Relaxed structures from a DFT study of the N-terminated rock-salt TaN(111) / Si-terminated fluorite CoSi2(111) junction

They can include metastable forms and reference structures, such as a clean host or a free molecule. Learned potentials proposed many of the starting structures, and made any amorphous part.

The stack (36 Co, 52 N, 72 Si and 52 Ta atoms), relaxed in r2SCAN under constraints:
212
Lattice="11.2426 0 0 -5.6213 9.7364 0 0 0 36" pbc="T T F"
Ta 1.73 0.499 6.5
Ta 9.945 1.248 6.5
Ta 6.919 1.997 6.5
Ta 3.892 2.746 6.5
Ta 0.865 3.495 6.5
Ta -2.162 4.244 6.5
Ta 6.054 4.993 6.5
Ta 3.027 5.742 6.5
Ta 0 6.491 6.5
Ta -3.027 7.24 6.5
Ta 5.189 7.989 6.5
Ta 2.162 8.738 6.5
Ta -0.865 9.487 6.5
N 6.486 0.25 7.764
N 3.459 0.999 7.764
N 0.432 1.748 7.764
N 8.648 2.497 7.764
N 5.621 3.245 7.764
N 2.594 3.994 7.764
N -0.432 4.743 7.764
N 7.783 5.492 7.764
N 4.756 6.241 7.764
N 1.73 6.99 7.764
N -1.297 7.739 7.764
N -4.324 8.488 7.764
N 3.892 9.237 7.764
Ta 0 0 9.028
Ta 8.216 0.749 9.028
Ta 5.189 1.498 9.028
Ta 2.162 2.247 9.028
Ta -0.865 2.996 9.028
Ta 7.351 3.745 9.028
Ta 4.324 4.494 9.028
Ta 1.297 5.243 9.028
Ta -1.73 5.992 9.028
Ta 6.486 6.741 9.028
Ta 3.459 7.49 9.028
Ta 0.432 8.238 9.028
Ta -2.594 8.987 9.028
N 1.678 0.255 10.328
N 6.856 1.882 10.281
N 4.022 2.764 10.264
N 0.755 3.692 10.31
N -1.931 4.234 10.302
N 5.851 5.173 10.322
N 3.102 5.801 10.34
N -0.111 6.28 10.307
N -3.108 7.285 10.312
N 2.427 8.814 10.344
N -0.955 9.615 10.285
N 9.962 1.135 10.351
N 5.195 7.99 10.364
Ta 0.588 1.831 11.344
Ta 7.771 5.311 11.301
Ta 1.57 7.096 11.336
Ta 6.473 0.064 11.423
Ta 3.296 1.137 11.449
Ta 8.586 2.489 11.377
Ta 5.779 3.331 11.439
Ta 2.628 3.934 11.393
Ta -1.256 7.788 11.368
Ta -0.448 4.734 11.858
Ta 4.758 6.424 11.925
Ta -4.48 8.452 11.906
Ta 4.046 9.134 11.956
N 6.734 6.478 12.616
N 0.155 0.367 12.736
N 5.197 1.533 12.695
N 3.07 7.437 12.71
N -2.549 9.05 12.732
N 8.183 0.733 12.786
N -0.866 2.91 12.796
N 7.427 3.69 12.802
N 4.302 4.474 12.769
N 1.315 5.295 12.794
N -1.802 6.028 12.758
N 0.346 8.185 12.831
N 2.163 2.377 12.859
Ta 1.856 0.584 14.143
Ta 6.891 1.926 14.128
Ta 6.065 4.975 14.09
Ta -3.025 7.241 14.105
Ta -0.872 9.551 14.099
Ta 9.977 1.238 14.179
Ta 3.925 2.806 14.195
Ta 0.867 3.554 14.221
Ta -2.197 4.158 14.189
Ta 2.964 5.804 14.178
Ta -0.11 6.514 14.208
Ta 2.05 8.733 14.17
Ta 5.214 7.963 14.809
N 6.575 6.642 15.161
N 0.232 0.109 15.332
N 5.184 1.529 15.325
N 7.257 3.604 15.327
N 2.227 2.383 15.402
N -0.855 2.984 15.392
N 4.38 4.77 15.379
N 1.183 5.304 15.396
N -1.92 5.888 15.367
N 3.348 7.52 15.352
N -2.524 8.962 15.393
N 8.288 0.644 15.454
N 0.247 8.297 15.456
Si -0.997 9.15 16.696
Si 6.751 3.106 16.944
Si 2.708 9.283 16.896
Si 4.715 5.559 16.995
Si -2.668 5.937 17.001
Si -4.982 9.302 16.989
Si 2.68 2.607 17.085
Si -0.943 2.838 17.145
Si 0.956 5.698 17.098
Co 4.894 1.632 17.29
Co 4.422 7.876 17.284
Co 0.89 8.052 17.445
Co -2.935 8.267 17.379
Co 8.344 1.64 17.68
Co 0.836 1.542 17.952
Co 2.844 4.683 17.972
Co -0.933 4.934 18.113
Co 6.661 5.005 18.061
Si 6.466 7.158 18.175
Si -1.036 7.158 18.291
Si 6.518 0.428 18.399
Si 10.142 0.418 18.406
Si 2.865 0.541 18.365
Si 2.686 6.911 18.359
Si 4.779 3.632 18.487
Si 0.905 3.693 18.562
Si 8.463 3.72 18.557
Si 0.889 7.943 19.845
Si 4.586 7.92 19.805
Si -2.889 7.991 19.801
Si 4.668 1.447 19.874
Si 8.357 1.452 19.97
Si 0.877 1.42 20.133
Si 2.759 4.629 20.158
Si 6.501 4.594 20.2
Si -0.991 4.609 20.256
Co 6.501 6.833 20.471
Co -1.015 6.848 20.56
Co 2.803 0.346 20.659
Co 6.488 0.324 20.677
Co 10.227 0.288 20.68
Co 2.748 6.841 20.651
Co 4.631 3.54 20.764
Co 0.89 3.568 20.824
Co 8.375 3.555 20.823
Si -0.996 2.436 21.549
Si 6.497 2.446 21.542
Si -2.881 5.804 21.514
Si 0.877 5.799 21.523
Si 4.635 5.78 21.509
Si -4.721 8.953 21.479
Si -0.988 8.969 21.503
Si 2.732 8.985 21.505
Si 2.775 2.467 21.552
Si 2.749 0.33 23.035
Si 6.497 0.33 23.035
Si 10.244 0.33 23.035
Si 0.875 3.576 23.035
Si 4.623 3.576 23.035
Si 8.37 3.576 23.035
Si -0.999 6.821 23.035
Si 2.749 6.821 23.035
Si 6.497 6.821 23.035
Co -0.999 2.494 23.808
Co 2.749 2.494 23.808
Co 6.497 2.494 23.808
Co -2.872 5.739 23.808
Co 0.875 5.739 23.808
Co 4.623 5.739 23.808
Co -4.746 8.985 23.808
Co -0.999 8.985 23.808
Co 2.749 8.985 23.808
Si 0.875 1.412 24.582
Si 4.623 1.412 24.582
Si 8.37 1.412 24.582
Si -0.999 4.658 24.582
Si 2.749 4.658 24.582
Si 6.497 4.658 24.582
Si -2.872 7.903 24.582
Si 0.875 7.903 24.582
Si 4.623 7.903 24.582
Si -0.999 2.494 26.111
Si 2.749 2.494 26.111
Si 6.497 2.494 26.111
Si -2.872 5.739 26.111
Si 0.875 5.739 26.111
Si 4.623 5.739 26.111
Si -4.746 8.985 26.111
Si -0.999 8.985 26.111
Si 2.749 8.985 26.111
Co 0.875 1.412 26.884
Co 4.623 1.412 26.884
Co 8.37 1.412 26.884
Co -0.999 4.658 26.884
Co 2.749 4.658 26.884
Co 6.497 4.658 26.884
Co -2.872 7.903 26.884
Co 0.875 7.903 26.884
Co 4.623 7.903 26.884
Si 2.749 0.33 27.658
Si 6.497 0.33 27.658
Si 10.244 0.33 27.658
Si 0.875 3.576 27.658
Si 4.623 3.576 27.658
Si 8.37 3.576 27.658
Si -0.999 6.821 27.658
Si 2.749 6.821 27.658
Si 6.497 6.821 27.658

The stack (36 Co, 52 N, 72 Si and 52 Ta atoms), relaxed in r2SCAN under constraints:
212
Lattice="11.2426 0 0 -5.6213 9.7364 0 0 0 36" pbc="T T F"
Ta 1.73 0.499 6.5
Ta 9.945 1.248 6.5
Ta 6.919 1.997 6.5
Ta 3.892 2.746 6.5
Ta 0.865 3.495 6.5
Ta -2.162 4.244 6.5
Ta 6.054 4.993 6.5
Ta 3.027 5.742 6.5
Ta 0 6.491 6.5
Ta -3.027 7.24 6.5
Ta 5.189 7.989 6.5
Ta 2.162 8.738 6.5
Ta -0.865 9.487 6.5
N 6.486 0.25 7.764
N 3.459 0.999 7.764
N 0.432 1.748 7.764
N 8.648 2.497 7.764
N 5.621 3.245 7.764
N 2.594 3.994 7.764
N -0.432 4.743 7.764
N 7.783 5.492 7.764
N 4.756 6.241 7.764
N 1.73 6.99 7.764
N -1.297 7.739 7.764
N -4.324 8.488 7.764
N 3.892 9.237 7.764
Ta 0 0 9.028
Ta 8.216 0.749 9.028
Ta 5.189 1.498 9.028
Ta 2.162 2.247 9.028
Ta -0.865 2.996 9.028
Ta 7.351 3.745 9.028
Ta 4.324 4.494 9.028
Ta 1.297 5.243 9.028
Ta -1.73 5.992 9.028
Ta 6.486 6.741 9.028
Ta 3.459 7.49 9.028
Ta 0.432 8.238 9.028
Ta -2.594 8.987 9.028
N 2.155 8.758 10.121
N -2.124 4.259 10.157
N 5.28 8.008 10.233
N -0.928 9.582 10.215
N 1.796 0.36 10.303
N 9.83 1.282 10.253
N 6.971 1.898 10.251
N 3.703 2.858 10.287
N 0.948 3.595 10.313
N 6.047 5.056 10.313
N 3.072 5.659 10.341
N 0.05 6.372 10.271
N -3.121 7.189 10.331
Ta -1.231 7.762 11.344
Ta 0.463 1.732 11.381
Ta 5.548 3.115 11.382
Ta 3.823 9.189 11.417
Ta 6.461 0.086 11.467
Ta 1.792 7.08 11.481
Ta 3.444 1.092 11.611
Ta 8.591 2.623 11.56
Ta -0.577 4.539 11.645
Ta 7.92 5.272 11.64
Ta 4.781 6.424 11.656
Ta -4.401 8.454 11.76
Ta 2.601 4.101 11.977
N 2.154 2.297 12.539
N 11.121 0.081 12.716
N 8.134 0.718 12.67
N 5.238 1.373 12.734
N -0.883 2.824 12.706
N 4.411 4.529 12.665
N 1.19 5.332 12.676
N -1.67 6.038 12.719
N -2.51 8.953 12.707
N 7.181 3.662 12.784
N 6.592 6.559 12.825
N 3.368 7.6 12.819
N 0.434 8.191 12.752
Ta 5.202 7.992 13.948
Ta 10.214 1.334 14.214
Ta 6.816 2.076 14.198
Ta 5.91 5.013 14.184
Ta -0.026 6.311 14.176
Ta -3.126 7.275 14.182
Ta 2.206 8.738 14.239
Ta -1.029 9.604 14.246
N 6.445 0.258 14.976
N 8.649 2.464 15.032
N -1.293 7.735 14.958
N 3.865 9.35 14.989
N 5.575 3.224 15.129
N 7.753 5.477 15.111
N 4.665 6.256 15.091
N 1.644 7.028 15.108
N -0.42 4.715 15.224
N -4.33 8.487 15.156
N 0.53 1.617 15.288
N 3.566 1.032 15.36
N 2.551 4.079 15.551
Ta -2.189 4.193 15.834
Ta 3.039 5.932 16.052
Ta 1.841 0.396 16.157
Ta 0.936 3.328 16.418
Ta 3.948 2.857 16.525
Si 9.647 1.799 18
Si 5.95 8.354 18.045
Si 6.029 1.801 18.055
Si 7.803 5.128 18.078
Si 0.374 5.264 18.098
Si -1.534 8.347 18.109
Si 2.2 8.366 18.09
Si 2.196 1.917 18.228
Si 4.214 5.071 18.15
Co -1.477 3.995 18.392
Co 0.342 0.816 18.574
Co 4.037 0.816 18.587
Co 4.065 7.248 18.603
Co 5.994 3.951 18.715
Co 2.232 4.074 18.677
Co -3.425 7.283 18.728
Co 7.848 0.761 18.751
Co 0.333 7.318 18.791
Si 7.892 2.943 19.47
Si 0.298 2.976 19.486
Si 4.111 2.951 19.541
Si -1.549 6.168 19.452
Si 2.221 6.218 19.549
Si 5.96 6.182 19.478
Si -3.418 9.425 19.509
Si 4.11 9.411 19.458
Si 0.303 9.474 19.488
Si 0.338 0.79 20.96
Si 4.08 0.784 20.981
Si 7.849 0.785 21.023
Si -1.531 4.038 20.953
Si 5.985 4.024 21.015
Si 2.222 4.054 21.014
Si -3.406 7.278 21.023
Si 4.099 7.279 20.972
Si 0.344 7.294 21.056
Co 0.336 2.959 21.737
Co -1.533 6.177 21.742
Co 4.088 2.944 21.776
Co 7.87 2.96 21.757
Co 2.228 6.209 21.798
Co 5.963 6.191 21.755
Co 4.113 9.435 21.753
Co -3.414 9.455 21.769
Co 0.329 9.466 21.777
Si 2.203 1.878 22.539
Si 5.98 1.889 22.541
Si 9.725 1.86 22.541
Si 0.345 5.114 22.548
Si 4.096 5.11 22.544
Si -1.54 8.352 22.535
Si 2.22 8.38 22.535
Si 5.969 8.353 22.54
Si 7.837 5.115 22.55
Si 0.341 2.946 24.069
Si 4.089 2.946 24.069
Si 7.836 2.946 24.069
Si -1.532 6.192 24.069
Si 2.215 6.192 24.069
Si 5.963 6.192 24.069
Si -3.406 9.437 24.069
Si 0.341 9.437 24.069
Si 4.089 9.437 24.069
Co 2.215 1.864 24.842
Co 5.963 1.864 24.842
Co 9.71 1.864 24.842
Co 0.341 5.11 24.842
Co 4.089 5.11 24.842
Co 7.836 5.11 24.842
Co -1.532 8.355 24.842
Co 2.215 8.355 24.842
Co 5.962 8.355 24.842
Si 0.341 0.783 25.616
Si 4.089 0.783 25.616
Si 7.836 0.783 25.616
Si -1.532 4.028 25.616
Si 2.215 4.028 25.616
Si 5.963 4.028 25.616
Si -3.406 7.273 25.616
Si 0.341 7.273 25.616
Si 4.089 7.273 25.616
Si 2.215 1.864 27.145
Si 5.963 1.864 27.145
Si 9.71 1.864 27.145
Si 0.341 5.11 27.145
Si 4.089 5.11 27.145
Si 7.836 5.11 27.145
Si -1.532 8.355 27.145
Si 2.215 8.355 27.145
Si 5.962 8.355 27.145
Co 0.341 0.783 27.918
Co 4.089 0.783 27.918
Co 7.836 0.783 27.918
Co -1.532 4.028 27.918
Co 2.215 4.028 27.918
Co 5.963 4.028 27.918
Co -3.406 7.273 27.918
Co 0.341 7.273 27.918
Co 4.089 7.273 27.918
Si 0.341 2.946 28.692
Si 4.089 2.946 28.692
Si 7.836 2.946 28.692
Si -1.532 6.192 28.692
Si 2.215 6.192 28.692
Si 5.963 6.192 28.692
Si -3.406 9.437 28.692
Si 0.341 9.437 28.692
Si 4.089 9.437 28.692

One of the parted halves (52 N and 52 Ta atoms), relaxed in r2SCAN with the first 39 atoms held:
104
Lattice="11.2426 0 0 -5.6213 9.7364 0 0 0 36" pbc="T T F"
Ta 1.73 0.499 6.5
Ta 9.945 1.248 6.5
Ta 6.919 1.997 6.5
Ta 3.892 2.746 6.5
Ta 0.865 3.495 6.5
Ta -2.162 4.244 6.5
Ta 6.054 4.993 6.5
Ta 3.027 5.742 6.5
Ta 0 6.491 6.5
Ta -3.027 7.24 6.5
Ta 5.189 7.989 6.5
Ta 2.162 8.738 6.5
Ta -0.865 9.487 6.5
N 6.486 0.25 7.764
N 3.459 0.999 7.764
N 0.432 1.748 7.764
N 8.648 2.497 7.764
N 5.621 3.245 7.764
N 2.594 3.994 7.764
N -0.432 4.743 7.764
N 7.783 5.492 7.764
N 4.756 6.241 7.764
N 1.73 6.99 7.764
N -1.297 7.739 7.764
N -4.324 8.488 7.764
N 3.892 9.237 7.764
Ta 0 0 9.028
Ta 8.216 0.749 9.028
Ta 5.189 1.498 9.028
Ta 2.162 2.247 9.028
Ta -0.865 2.996 9.028
Ta 7.351 3.745 9.028
Ta 4.324 4.494 9.028
Ta 1.297 5.243 9.028
Ta -1.73 5.992 9.028
Ta 6.486 6.741 9.028
Ta 3.459 7.49 9.028
Ta 0.432 8.238 9.028
Ta -2.594 8.987 9.028
N 1.766 0.415 10.24
N -2.167 4.231 10.168
N 3.121 5.759 10.236
N 9.891 1.398 10.279
N 7.059 1.988 10.291
N 3.754 2.703 10.292
N 0.869 3.532 10.312
N 6.079 5.1 10.322
N 0.102 6.403 10.287
N -3.107 7.257 10.327
N 5.244 7.943 10.252
N 2.121 8.586 10.259
N -1.012 9.647 10.275
Ta 3.855 9.306 11.345
Ta 6.438 0.192 11.414
Ta 5.581 3.2 11.355
Ta -1.186 7.783 11.354
Ta 0.46 1.68 11.516
Ta -0.594 4.719 11.587
Ta 7.919 5.358 11.648
Ta 3.235 1.08 11.745
Ta 8.649 2.706 11.689
Ta 2.762 4.16 11.676
Ta 4.72 6.375 11.691
Ta 1.826 6.829 11.655
Ta -4.46 8.611 11.711
N 8.144 0.798 12.713
N 5.169 1.414 12.684
N 4.434 4.487 12.731
N -1.691 6.149 12.747
N 0.492 8.165 12.707
N -2.531 8.974 12.722
N 11.04 0.106 12.813
N 2.115 2.376 12.764
N -0.843 2.938 12.795
N 7.179 3.715 12.804
N 1.218 5.243 12.814
N 6.618 6.751 12.8
N 3.35 7.666 12.766
Ta 0.88 3.487 13.92
Ta 5.097 7.985 13.988
Ta 5.938 5.143 14.06
Ta 6.626 2.092 14.176
Ta -0.208 6.573 14.234
Ta -3.157 7.524 14.235
Ta 2.021 8.818 14.234
Ta 9.941 1.267 14.264
Ta 4.279 0.195 14.382
N 6.337 0.281 14.984
N 8.542 2.512 15.049
N -1.313 7.904 15.027
N 0.399 1.763 15.138
N -0.521 4.798 15.107
N 7.771 5.609 15.056
N 3.737 9.321 15.055
N 4.646 6.283 15.155
N 1.565 7.102 15.173
N 5.767 3.424 15.338
N 2.49 3.955 15.273
N -4.549 8.394 15.329
Ta 1.697 0.432 15.739
Ta 3.994 2.766 15.719
Ta -2.271 4.289 15.681
Ta 2.896 5.799 15.682
N 3.516 0.963 16.231

One of the parted halves (52 N and 52 Ta atoms), relaxed in r2SCAN with the first 39 atoms held:
104
Lattice="11.2426 0 0 -5.6213 9.7364 0 0 0 36" pbc="T T F"
Ta 1.73 0.499 6.5
Ta 9.945 1.248 6.5
Ta 6.919 1.997 6.5
Ta 3.892 2.746 6.5
Ta 0.865 3.495 6.5
Ta -2.162 4.244 6.5
Ta 6.054 4.993 6.5
Ta 3.027 5.742 6.5
Ta 0 6.491 6.5
Ta -3.027 7.24 6.5
Ta 5.189 7.989 6.5
Ta 2.162 8.738 6.5
Ta -0.865 9.487 6.5
N 6.486 0.25 7.764
N 3.459 0.999 7.764
N 0.432 1.748 7.764
N 8.648 2.497 7.764
N 5.621 3.245 7.764
N 2.594 3.994 7.764
N -0.432 4.743 7.764
N 7.783 5.492 7.764
N 4.756 6.241 7.764
N 1.73 6.99 7.764
N -1.297 7.739 7.764
N -4.324 8.488 7.764
N 3.892 9.237 7.764
Ta 0 0 9.028
Ta 8.216 0.749 9.028
Ta 5.189 1.498 9.028
Ta 2.162 2.247 9.028
Ta -0.865 2.996 9.028
Ta 7.351 3.745 9.028
Ta 4.324 4.494 9.028
Ta 1.297 5.243 9.028
Ta -1.73 5.992 9.028
Ta 6.486 6.741 9.028
Ta 3.459 7.49 9.028
Ta 0.432 8.238 9.028
Ta -2.594 8.987 9.028
N 0.849 3.474 10.154
N 5.216 7.986 10.152
N -0.878 9.514 10.155
N 1.731 0.496 10.326
N 10.015 1.275 10.301
N 6.853 1.826 10.281
N 3.884 2.669 10.3
N -1.979 4.274 10.279
N 5.938 5.138 10.279
N 3.158 5.762 10.305
N -0.043 6.358 10.304
N -3.089 7.283 10.302
N 2.071 8.844 10.302
Ta 8.53 2.546 11.412
Ta 5.727 3.33 11.41
Ta 7.803 5.358 11.414
Ta 1.732 6.995 11.427
Ta -1.278 7.762 11.443
Ta 3.902 9.205 11.445
Ta 2.564 3.988 11.45
Ta 6.275 0.179 11.677
Ta 3.604 0.871 11.68
Ta 0.474 1.931 11.671
Ta -0.263 4.594 11.677
Ta 4.801 6.459 11.676
Ta -4.507 8.425 11.673
N -1.677 5.924 12.749
N -0.027 0.137 12.826
N 8.136 0.732 12.75
N 5.238 1.718 12.826
N 2.295 2.189 12.829
N -1.077 2.924 12.827
N 7.351 3.741 12.799
N 4.355 4.569 12.751
N 1.421 5.339 12.837
N 6.653 6.586 12.827
N 3.315 7.548 12.84
N 0.454 8.082 12.839
N -2.704 8.894 12.822
Ta 0.828 3.488 13.95
Ta 5.213 7.954 13.952
Ta -0.847 9.52 13.953
Ta 6.863 1.944 14.231
Ta -2.095 4.218 14.236
Ta 6.038 5.06 14.236
Ta 10.008 1.275 14.268
Ta 3.89 2.668 14.266
Ta 2.996 5.68 14.319
Ta -0.033 6.541 14.321
Ta -3.086 7.277 14.263
Ta 2.227 8.734 14.325
Ta 1.731 0.499 14.375
N 6.512 0.229 15.081
N 3.451 0.979 15.132
N 0.449 1.744 15.129
N 8.609 2.486 15.067
N 5.637 3.28 15.069
N 2.644 3.975 15.076
N -0.431 4.768 15.08
N 7.81 5.46 15.067
N 4.73 6.226 15.079
N 1.73 6.985 15.144
N -1.334 7.702 15.075
N -4.331 8.501 15.127
N 3.882 9.282 15.08

One of the parted halves (36 Co and 72 Si atoms), relaxed in r2SCAN with the first 54 atoms held:
108
Lattice="11.2426 0 0 -5.6213 9.7364 0 0 0 36" pbc="T T F"
Si 0.048 2.9 24.016
Si 3.796 2.9 24.016
Si 7.543 2.9 24.016
Si -1.825 6.146 24.016
Si 1.922 6.146 24.016
Si 5.67 6.146 24.016
Si -3.699 9.391 24.016
Si 0.048 9.391 24.016
Si 3.796 9.391 24.016
Co 1.922 1.818 24.789
Co 5.67 1.818 24.789
Co 9.417 1.818 24.789
Co 0.048 5.064 24.789
Co 3.796 5.064 24.789
Co 7.543 5.064 24.789
Co -1.825 8.309 24.789
Co 1.922 8.309 24.789
Co 5.669 8.309 24.789
Si 0.048 0.737 25.563
Si 3.796 0.737 25.563
Si 7.543 0.737 25.563
Si -1.825 3.982 25.563
Si 1.922 3.982 25.563
Si 5.67 3.982 25.563
Si -3.699 7.227 25.563
Si 0.048 7.227 25.563
Si 3.796 7.227 25.563
Si 1.922 1.818 27.092
Si 5.67 1.818 27.092
Si 9.417 1.818 27.092
Si 0.048 5.064 27.092
Si 3.796 5.064 27.092
Si 7.543 5.064 27.092
Si -1.825 8.309 27.092
Si 1.922 8.309 27.092
Si 5.669 8.309 27.092
Co 0.048 0.737 27.865
Co 3.796 0.737 27.865
Co 7.543 0.737 27.865
Co -1.825 3.982 27.865
Co 1.922 3.982 27.865
Co 5.67 3.982 27.865
Co -3.699 7.227 27.865
Co 0.048 7.227 27.865
Co 3.796 7.227 27.865
Si 0.048 2.9 28.639
Si 3.796 2.9 28.639
Si 7.543 2.9 28.639
Si -1.825 6.146 28.639
Si 1.922 6.146 28.639
Si 5.67 6.146 28.639
Si -3.699 9.391 28.639
Si 0.048 9.391 28.639
Si 3.796 9.391 28.639
Si 1.935 1.831 17.992
Si 5.682 1.83 17.993
Si 9.43 1.831 17.993
Si 0.061 5.075 17.993
Si 3.809 5.076 17.993
Si 7.556 5.076 17.993
Si -1.812 8.321 17.993
Si 1.934 8.321 17.993
Si 5.682 8.321 17.992
Co 0.061 0.748 18.654
Co 3.808 0.748 18.654
Co 7.556 0.748 18.654
Co -1.813 3.993 18.654
Co 1.935 3.994 18.654
Co 5.682 3.994 18.655
Co -3.686 7.239 18.654
Co 0.061 7.239 18.655
Co 3.808 7.24 18.653
Si 0.061 2.911 19.419
Si 3.808 2.911 19.419
Si 7.556 2.911 19.419
Si -1.813 6.157 19.419
Si 1.935 6.157 19.419
Si 5.682 6.157 19.419
Si -3.687 9.402 19.419
Si 0.061 9.402 19.419
Si 3.808 9.402 19.419
Si 0.06 0.746 20.942
Si 3.807 0.746 20.941
Si 7.555 0.746 20.942
Si -1.814 3.991 20.942
Si 1.934 3.991 20.942
Si 5.681 3.991 20.942
Si -3.687 7.237 20.942
Si 0.06 7.236 20.942
Si 3.807 7.237 20.941
Co 0.061 2.91 21.722
Co 3.808 2.911 21.722
Co 7.556 2.911 21.722
Co -1.813 6.156 21.722
Co 1.935 6.156 21.722
Co 5.682 6.156 21.722
Co -3.686 9.402 21.722
Co 0.061 9.402 21.722
Co 3.808 9.401 21.722
Si 1.935 1.829 22.477
Si 5.682 1.829 22.477
Si 9.43 1.829 22.477
Si 0.061 5.074 22.477
Si 3.809 5.074 22.477
Si 7.556 5.075 22.477
Si -1.812 8.32 22.477
Si 1.935 8.32 22.477
Si 5.683 8.32 22.477

The stack (36 Co, 52 N, 72 Si and 52 Ta atoms), relaxed in r2SCAN under constraints:
212
Lattice="11.2426 0 0 -5.6213 9.7364 0 0 0 35" pbc="T T F"
Ta 1.73 0.499 6.5
Ta 9.945 1.248 6.5
Ta 6.919 1.997 6.5
Ta 3.892 2.746 6.5
Ta 0.865 3.495 6.5
Ta -2.162 4.244 6.5
Ta 6.054 4.993 6.5
Ta 3.027 5.742 6.5
Ta 0 6.491 6.5
Ta -3.027 7.24 6.5
Ta 5.189 7.989 6.5
Ta 2.162 8.738 6.5
Ta -0.865 9.487 6.5
N 6.486 0.25 7.764
N 3.459 0.999 7.764
N 0.432 1.748 7.764
N 8.648 2.497 7.764
N 5.621 3.245 7.764
N 2.594 3.994 7.764
N -0.432 4.743 7.764
N 7.783 5.492 7.764
N 4.756 6.241 7.764
N 1.73 6.99 7.764
N -1.297 7.739 7.764
N -4.324 8.488 7.764
N 3.892 9.237 7.764
Ta 0 0 9.028
Ta 8.216 0.749 9.028
Ta 5.189 1.498 9.028
Ta 2.162 2.247 9.028
Ta -0.865 2.996 9.028
Ta 7.351 3.745 9.028
Ta 4.324 4.494 9.028
Ta 1.297 5.243 9.028
Ta -1.73 5.992 9.028
Ta 6.486 6.741 9.028
Ta 3.459 7.49 9.028
Ta 0.432 8.238 9.028
Ta -2.594 8.987 9.028
N 1.73 0.499 10.292
N 9.945 1.248 10.292
N 6.919 1.997 10.292
N 3.892 2.746 10.292
N 0.865 3.495 10.292
N -2.162 4.244 10.292
N 6.054 4.993 10.292
N 3.027 5.742 10.292
N 0 6.491 10.292
N -3.027 7.24 10.292
N 5.189 7.989 10.292
N 2.162 8.738 10.292
N -0.865 9.487 10.292
Ta 6.486 0.25 11.555
Ta 3.459 0.999 11.555
Ta 0.432 1.748 11.555
Ta 8.648 2.497 11.555
Ta 5.621 3.245 11.555
Ta 2.594 3.994 11.555
Ta -0.432 4.743 11.555
Ta 7.783 5.492 11.555
Ta 4.756 6.241 11.555
Ta 1.73 6.99 11.555
Ta -1.297 7.739 11.555
Ta -4.324 8.488 11.555
Ta 3.892 9.237 11.555
N 0 0 12.819
N 8.216 0.749 12.819
N 5.189 1.498 12.819
N 2.162 2.247 12.819
N -0.865 2.996 12.819
N 7.351 3.745 12.819
N 4.324 4.494 12.819
N 1.297 5.243 12.819
N -1.73 5.992 12.819
N 6.486 6.741 12.819
N 3.459 7.49 12.819
N 0.432 8.238 12.819
N -2.594 8.987 12.819
Ta 1.702 0.483 14.045
Ta -2.241 4.215 14.049
Ta 3.081 5.711 14.02
Ta 9.923 1.254 14.06
Ta 6.808 2.05 14.125
Ta 3.82 2.635 14.097
Ta 0.166 6.559 14.124
Ta -3.103 7.276 14.074
Ta 2.146 8.63 14.123
Ta 6.085 4.765 14.209
Ta 5.339 8.051 14.158
Ta 0.745 3.73 14.258
Ta -0.934 9.252 14.286
N 2.584 3.986 14.957
N 3.436 0.941 15.117
N 0.413 1.868 15.135
N 4.885 6.218 15.141
N 6.474 0.16 15.208
N 8.592 2.507 15.222
N 7.768 5.477 15.165
N 3.921 9.252 15.226
N -0.588 4.906 15.313
N 1.897 6.871 15.309
N 5.377 3.174 15.366
N -1.36 7.479 15.376
N -4.216 8.565 15.43
Si -1.435 6.067 16.591
Si 0.527 2.466 16.817
Si 5.523 6.035 16.807
Si 8.111 2.797 16.932
Si -3.324 9.214 16.871
Si 0.643 9.527 16.942
Si 4.437 3.028 16.971
Si 2.24 6.177 16.962
Si 4.081 9.266 17.001
Co 0.339 4.767 17.193
Co 7.779 5.201 17.157
Co -1.323 8.304 17.306
Co 2.568 1.634 17.373
Co 6.075 8.121 17.515
Co 9.92 1.726 17.793
Co 6.227 1.907 17.783
Co 2.241 8.236 17.94
Co 3.978 5.009 17.95
Si 2.193 3.775 18.071
Si 0.35 7.016 18.163
Si 0.58 0.572 18.297
Si 4.386 0.679 18.265
Si -1.47 3.965 18.26
Si -3.176 7.19 18.283
Si 8.026 0.71 18.416
Si 6.12 4.093 18.374
Si 4.193 7.227 18.443
Si 2.49 1.766 19.73
Si 0.545 4.988 19.679
Si -1.278 8.308 19.725
Si 8.061 5.076 19.762
Si 6.216 8.26 19.84
Si 6.245 1.828 19.994
Si 9.979 1.81 19.995
Si 4.426 5.095 20.087
Si 2.525 8.33 20.102
Co 2.481 3.986 20.356
Co 0.602 7.178 20.425
Co -1.297 4.012 20.537
Co -3.105 7.219 20.543
Co 0.648 0.722 20.564
Co 4.351 0.712 20.554
Co 6.272 3.997 20.642
Co 8.108 0.744 20.68
Co 4.384 7.241 20.699
Si 0.636 2.925 21.354
Si 4.331 2.883 21.383
Si 8.124 2.92 21.425
Si 2.448 6.109 21.396
Si -1.246 6.153 21.388
Si 6.291 6.164 21.418
Si -3.125 9.367 21.386
Si 0.573 9.351 21.396
Si 4.402 9.415 21.425
Si 0.611 0.728 22.911
Si 4.358 0.728 22.911
Si 8.106 0.728 22.911
Si -1.263 3.973 22.911
Si 2.484 3.973 22.911
Si 6.232 3.973 22.911
Si -3.137 7.218 22.911
Si 0.611 7.218 22.911
Si 4.358 7.218 22.911
Co 0.611 2.891 23.685
Co 4.358 2.891 23.685
Co 8.106 2.891 23.685
Co -1.263 6.137 23.685
Co 2.484 6.137 23.685
Co 6.232 6.137 23.685
Co -3.137 9.382 23.685
Co 0.611 9.382 23.685
Co 4.358 9.382 23.685
Si 2.484 1.809 24.459
Si 6.232 1.809 24.459
Si 9.979 1.809 24.459
Si 0.611 5.055 24.459
Si 4.358 5.055 24.459
Si 8.106 5.055 24.459
Si -1.263 8.3 24.459
Si 2.484 8.3 24.459
Si 6.232 8.3 24.459
Si 0.611 2.891 25.987
Si 4.358 2.891 25.987
Si 8.106 2.891 25.987
Si -1.263 6.137 25.987
Si 2.484 6.137 25.987
Si 6.232 6.137 25.987
Si -3.137 9.382 25.987
Si 0.611 9.382 25.987
Si 4.358 9.382 25.987
Co 2.484 1.809 26.761
Co 6.232 1.809 26.761
Co 9.979 1.809 26.761
Co 0.611 5.055 26.761
Co 4.358 5.055 26.761
Co 8.106 5.055 26.761
Co -1.263 8.3 26.761
Co 2.484 8.3 26.761
Co 6.232 8.3 26.761
Si 0.611 0.728 27.535
Si 4.358 0.728 27.535
Si 8.106 0.728 27.535
Si -1.263 3.973 27.535
Si 2.484 3.973 27.535
Si 6.232 3.973 27.535
Si -3.137 7.218 27.535
Si 0.611 7.218 27.535
Si 4.358 7.218 27.535
